With G₀W₀@r2SCAN (with r2SCAN's spin-orbit coupling added), we obtain for MgIn2SnP4 (magnesium indium tin phosphide) [No. 121] a calculated lowest direct energy gap at the G0W0 level including spin–orbit interaction of 1.88 eV and a calculated energy difference between the lowest direct and fundamental quasiparticle gaps (G₀W₀ including spin–orbit coupling) of 0.00 eV.